Computed values

Calculations on the reaction 2 Ni(EtCp)2(g) + 3 [Al(CH3)2Cl]2(g) + 5/2 H2(g) → Ni2Al3(s) + 3 Al(CH3)Cl2(g) + 4 cyclo[C(CHCH3)CHCHCHCH](g) + 9 CH4(g) with ωB97M-V with measured sublimation enthalpies and rev-vdW-DF2's formation energy of the solid (remark: this method missed its lab check) yield a reaction enthalpy ΔH at T = 298 K of -0.37 eV.
With DD-PBE0 on HSE06 geometries, we obtain for the N(O)–N(O) pair in rocksalt magnesium monoxide (charge +3, spin 1/2, about C2v symmetry, nucleus: Mg with 5 O at 1.97 to 2.13 Å and 1 N at 2.17 Å, 2.17 Å from the atom with the most spin, mean of 2 alike) (remark: the isotropic part lacks core polarization) an isotropic part of the ²⁵Mg hyperfine tensor of -5.47 MHz and a ²⁵Mg axial hyperfine parameter b (A∥ = a + 2b) of -1.07 MHz.
With harmonic transition-state theory on r2SCAN+rVV10//rev-vdW-DF2, we obtain for MoO2Cl2* → MoO2Cl* + Cl* on Mo(321) precovered with 5.4 Al/nm² (supercell area of 1.11 nm²) (remark: the same calculation in rev-vdW-DF2 missed its lab check on clean surfaces' barriers; may be too fast, as any rise to the separated fragments isn't counted) a base-10 logarithm of the reactive sticking coefficient at 300 °C of 0.0.
With TASK, we obtain for a C dangling bond (backed by three Si) with added SH near the interface of SiO2 on the polar faces of 4H-SiC (1.0 Å into the 4H-SiC from interface 2, the C face, (000-1), of 4H-SiC against SiO2) (remark: one site in one model; one charge is only metastable; a lower structure may be missing; a nearby site is lower; a lower state of another sort isn't counted; its depth differs with its charge; the same calculation in HSE06 missed its lab check) a defect level (+1/0) above E_V of 4H-SiC of -0.11 eV.
With r2SCAN+rVV10, we obtain for a free-standing α-Ga2O3(10-10) slab (corundum, R-3c) with 10 cation layers (5.0 x 5.0 x 13.4 Å reference cell for hkl, uncovered surfaces) (remark: not checked against measurements) a surface energy σ (mean of both faces) of 2.0 J/m², an energy above bulk β (C2/m) of 423.7 meV per cation, a polymorph energy difference, parent bulk minus β (C2/m) of -1.3 meV per cation and an abs(E_vac(top face) − E_vac(bottom face)) of 0.00 eV.
With harmonic transition-state theory on r2SCAN+rVV10//rev-vdW-DF2, we obtain for the elementary step N2O* → NO* + N* on CO-covered Ru(0001) with 9.8 preadsorbed CO per nm² (supercell area of 1.02 nm²) (remark: the same calculation in rev-vdW-DF2 missed its lab check on clean surfaces' barriers; the barrier may be too high, as the path starts above the reactants' lowest state) a log10 of the forward rate constant in s⁻¹ at 200 °C of 9.8, a log10 of the forward rate constant in s⁻¹ at 300 °C of 10.1, a log10 of the forward rate constant in s⁻¹ at 400 °C of 10.4, a log10 of the reverse rate constant in s⁻¹ at 300 °C, per site at unit coverages of -4.6 and a log₁₀ of the reaction probability per gas-surface collision at 300 °C, without blocking by the layer of 0.0.
Calculations on the bimolecular gas-phase exchange HfH2F2 + BH3 → HfH3F + BH2F with collision-limit rate theory on CCSD(T)//ωB97X-D3(BJ) (remark: not checked against measurements; no saddle was found, and the real rate may be far lower; the pair may be trapped as a complex) yield a log10 of an upper bound on the high-pressure-limit rate coefficient in cm³ molecule⁻¹ s⁻¹ at 100 °C of -22.7, a log10 of an upper bound on the high-pressure-limit rate coefficient in cm³ molecule⁻¹ s⁻¹ at 200 °C of -19.7, a log10 of an upper bound on the high-pressure-limit rate coefficient in cm³ molecule⁻¹ s⁻¹ at 300 °C of -17.8 and a log10 of an upper bound on the high-pressure-limit rate coefficient in cm³ molecule⁻¹ s⁻¹ at 400 °C of -16.5.
With DFT-PBEsol, we obtain for the band of the C-C stretch of CH2 bonded to C and Ru (mixed with the C-C stretch of CH3 bonded to C; the lower in wavenumber of 2 such; one mode per cell) at the reacting site after the step Ru(dmbd)(CO)3 → Ru(dmbd)(CO)2* + CO (dmbd = 2,3-dimethylbutadiene) on hydroxylated α-Al2O3(0001) (15.3 bridging OH/nm²) (1.4 nm² surface cell) (remark: not checked against measurements; the product may have lower forms) an out-of-plane IR intensity per cell of 2.2 km/mol.
Calculations on Al(CH3)2Cl* ⟶ Al(CH3)Cl* + CH3* on Al/Ir-terminated IrAl(110) with a prior CH3 areal density of 7.8 per nm² (supercell area of 1.02 nm²) with harmonic transition-state theory on RPBE//rev-vdW-DF2 (remark: the barrier may be too high, as the path starts above the reactants' lowest state; a structure isn't fully relaxed; may be too fast, as any rise to the separated fragments isn't counted; the reactant is unbound in this method, so this means little) yield a log10 of the forward rate constant in s⁻¹ at 200 °C of -23.0, a log10 of the forward rate constant in s⁻¹ at 300 °C of -17.0 and a log10 of the forward rate constant in s⁻¹ at 400 °C of -12.8.
Calculations on the Ti(Zr)–Ca(Zr) pair in monoclinic zirconium(IV) oxide [P21/c, No. 14] (in the q = -2 charge state) with DFT-r2SCAN (remark: such values missed their lab check) yield a ΔE_B(O 1s) w.r.t. perfect bulk (initial-state approx., 1 atom, 4.2 Å from defect center) of -0.73 eV.
Calculations on the reaction GeH4(g) → GeH3* + H* (dissociative adsorption; GeH3 goes to the In atom and H to the P atom) at the two atoms of one dimer (bare In and bare P) on clean InP(001)-2×4 with heterodimers (cell area 2.77 nm²) with r2SCAN+rVV10 yield a vibrational zero-point contribution to the energy barrier from the adsorbed state of -0.10 eV, a ZPE contribution to the barrier height measured from the separated reactants of -0.09 eV, a ZPE correction to the pre-reaction adsorption energy of 0.01 eV and a zero-point correction to the overall reaction energy from separated reactants to product of 0.02 eV.
Calculations on Cl trapped at a vacancy of Ti in Ti2N [P42/mnm] (Cl next to 5 Ti and 4 N, including the vacancy's formation, Cl taken from HCl with release of H2, removed Ti referred to the pure element) with DFT-r2SCAN (remark: not checked against measurements) yield an energy of solution ΔE_sol (ZPE not included) of 3.84 eV and a dissolution energy including zero-point vibrational energy of 3.85 eV.
Calculations on the N(O)–Al(Ge) pair in rutile germanium(IV) oxide [P42/mnm, No. 136] (charge +4, C1 symmetry, local vibrational mode: the 2nd highest of 4 found about its light atoms, an asymmetric O-N-O stretch) with DFT-r2SCAN (remark: the defect has a further local mode, which wasn't calculated; further local modes may be missing) yield a mode kinetic energy fraction on the defect N of 0.64, a normalized kinetic energy distribution (KED) weight in the mode for a neighboring O atom 1.27 Å away from the defect's N of 0.22, a normalized kinetic energy distribution (KED) weight in the mode for a neighboring O atom 1.26 Å away from the defect's N of 0.09 and a polar angle θ of the displacement relative to c (defect N) of 46 degrees.
Calculations on SiHCl3* → SiCl3* + H* on δ-Ni2Si(100) (b < a < c), Ni-terminated, 5.7 Cl nm⁻² precoverage (supercell area of 1.05 nm²) with rev-vdW-DF2 (remark: this method missed its lab check on clean surfaces' barriers) yield an intrinsic activation energy of the surface step, from the adsorbed reactant of 0.19 eV, an apparent activation energy relative to the gas-phase reactant of -0.74 eV and a ΔE_a,app (covered − clean), with gas-phase reference states of 0.79 eV.
With HSE06-D3(BJ)//r2SCAN+rVV10, we obtain for the reaction O-H* + AlMe3 → O-AlMe2* + CH4 (first ligand exchange) on Si0.5Ge0.5(100), with OH on each dimer's Si and H on its Ge, on alternate sides of the row (1.22 nm² cell) (remark: not checked against measurements; one random arrangement of the alloy) a precursor-state adsorption energy before reaction (negative = bound) of -1.45 eV, an energy of the separated products relative to the separated reactants of -2.16 eV, an E(adsorbed products) − E(separated reactants), before desorption of -2.32 eV and an energy required to desorb the gaseous product of 0.16 eV.
With DFT-r2SCAN, we obtain for a Zn atom (bonded to 5 O; 3.96 Å from the defect) at an O vacancy holding one H (charge -1; as H on metal; the missing O was bonded to 1 In and 2 Ga; nearest metals Ga at 1.7 Å, Ga at 1.8 Å, In at 2.4 Å, Zn at 2.8 Å and Zn at 3.2 Å) in amorphous InGaZnO4 (a-InGaZnO4) (remark: not checked against measurements; a learned potential made the glass; metals trap two of the electrons, and in HSE06 such forms are almost never as stable as charge +1; without the cell's charged background, about 0.2 eV higher per unit of positive charge; with the core hole its sign may differ) an initial-state contribution to the Zn 1s binding energy shift from the average over Zn atoms in the defect-free film of -0.08 eV and a Zn 1s BE shift (initial state only, same atom, defective minus pristine) of -0.01 eV.
Calculations on the N(O)–C(O) pair in ordered Hf0.5Zr0.5O2 [Pc, No. 7] (polar orthorhombic phase, Hf and Zr in alternate (001) planes, charge 0, spin 1/2, on the O site with 2 Hf and 2 Zr at a mean 2.19 Å and the O site with 2 Hf and 2 Zr at a mean 2.19 Å, about C1 symmetry, nucleus: Hf with 6 O at 2.02 to 2.26 Å and 1 N at 2.56 Å, 3.6 Å from the atom with the most spin) with PBEsol on HSE06 geometries yield a spin density integrated over the atom's Voronoi cell of 0.025 electrons.
With RPBE-D3(0) on r2SCAN+rVV10 geometries, we obtain for one F atom on free-standing monolayer 1H-WSe2 with one Se vacancy in the upper face (remark: r2SCAN+rVV10 missed the one such barrier measured; bonds of the sheet break open; partly strain, at r2SCAN+rVV10's lattice constant) a ΔE from the free atom to the saddle point for through-sheet diffusion of 1.05 eV, a relative energy at the transition state for passing through the sheet (reference ½ F2) of 2.03 eV and an energy at the transition state for passing through, with respect to adsorption on the pristine sheet of 2.72 eV.
With r2SCAN+rVV10//rev-vdW-DF2, we obtain for Rh(MeCp)(chd) adsorbed on Rh(211) precovered with 7.9 NH per nm² (1.78 nm² cell, chd: 1,3-cyclohexadiene) (remark: the same calculation in rev-vdW-DF2 missed its lab check on clean surfaces; the slab's lower magnetic state isn't used) an E_ad (negative = bound) of -1.25 eV.
With DD-PBE0 on HSE06 geometries, we obtain for the W(Hf)–Si(Hf) pair in monoclinic hafnium(IV) oxide (charge -2, spin 1, about C1 symmetry, nucleus: O with 1 Si at 1.67 Å, 1 Hf at 2.15 Å and 1 W at 2.15 Å, 2.15 Å from the atom with the most spin) (remark: may be spin-contaminated) an isotropic hyperfine parameter a for ¹⁷O of 27.0 MHz, a ¹⁷O dipolar hyperfine coupling T (A∥ = a_iso + 2T) of 5.65 MHz, a ¹⁷O quadrupole coupling constant of -3.62 MHz and a spin density integrated over the atom's Voronoi cell of 0.023 electrons.
Calculations on dissociation of adsorbed CH3CHCH into CH3CCH* and H* on Al-terminated ZrAl3(110) (D0₂₃ structure) with optB88-vdW//rev-vdW-DF2 (remark: not checked against measurements) yield a reaction energy for separately adsorbed reactants and products of -0.05 eV.
Calculations on an O vacancy holding one H (charge 0; as H on metal; the missing O was bonded to 2 In, 1 Ga and 1 Zn; nearest metals In at 2.0 Å, Zn at 2.2 Å, Ga at 2.4 Å, In at 2.9 Å and Ga at 3.5 Å) in In-Ga-Zn oxide (amorphous, 2:3:1 metal atomic ratio) with DFT-r2SCAN (remark: not checked against measurements; a learned potential made the glass; it may ionize in a larger cell; this form is never the stable one in HSE06) yield an In, Ga and H hyperfine-induced ESR width (SD of the full spectrum about its centre) of 97.9 mT, a standard deviation of the complete electron paramagnetic resonance line shape from hyperfine coupling to all indium, gallium and hydrogen nuclei but the single largest contributor of 63.2 mT and a spin participation ratio (as a fraction of a cell of about 170 atoms) of 0.040.
With RPBE on r2SCAN geometries, we obtain for Ge on Ti's site at the top of the slip by 1/3[-12-10] on (10-10) in Ti [P63/mmc] (remark: not checked against measurements) a segregation energy at the site closest to the fault plane (negative = bound) of 0.377 eV and a segregation energy at the lowest-energy site near the fault (negative = bound) of -0.224 eV.
With binary-encounter-Bethe (BEB) theory on G0W0 levels//ωB97X-D3(BJ), we obtain for gaseous ReOF4 (name: tetrafluorooxorhenium) (remark: not checked against measurements) an electron-impact total ionization cross section (TICS) at 12 eV of 0.0330 Å², an electron-impact total ionization cross section (TICS) at 15 eV of 0.129 Å², an electron-impact total ionization cross section (TICS) at 20 eV of 1.49 Å², an electron-impact total ionization cross section (TICS) at 30 eV of 4.63 Å², an electron-impact total ionization cross section (TICS) at 50 eV of 8.00 Å² and an electron-impact total ionization cross section (TICS) at 70 eV of 9.45 Å².